Crystal	Space group	Method	Calculated bandgap energy [eV]
KMo2F7	No. 5	HSE	3.97